First-principles data

Task: estimate the RPBE on r2SCAN geometries result for a single interstitial Ga atom in a-Ru70Ta30 (relaxed from the largest voids, mean over sites) (remark: not checked against measurements; a learned potential made the glass; other atoms move most in some hops).
Answer: E_sol(TS) of the lowest-barrier hop, ref. bulk Ga 1.05 eV

Q: What does RPBE on r2SCAN geometries give for a single interstitial Hf atom in a-W2C (relaxed from the largest voids, mean over sites) (remark: the same calculation in r2SCAN missed its lab check; a learned potential made the glass; an estimate, as the glass settled further at some sites; the glass settled further at some sites; other atoms move most in some hops; single hops understate the barrier to diffusion)?
A: The E_sol(TS) of the lowest-barrier hop, ref. bulk Hf is 3.31 eV.